DFT results

Crystal; Case; Method; Remark; HF displacement along the outward normal at t = 16.3 fs [Å]; HF displacement along the outward normal at t = 32.8 fs [Å]; HF displacement along the outward normal at t = 49.3 fs [Å]; HF displacement along the outward normal at t = 68.8 fs [Å]; HF displacement along the outward normal at t = 92.8 fs [Å]; HF displacement along the outward normal at t = 119.8 fs [Å]
(101) face of α-cristobalite SiO2 carrying 4.9 F per nm² and then 4.9 added HF per nm²; recoil ejection of HF from the surface, kick along the outward normal to the group HF as a whole, which has no covalent bonds to the surface and whose F lies 1.21 Å below the highest atom, 1.63 nm² cell at 0 K, one trajectory after a recoil of 1.106 eV; r2SCAN molecular dynamics; may be off, as the trajectory didn't conserve energy well; 0.530; 1.04; 1.52; 2.01; 2.53; 3.00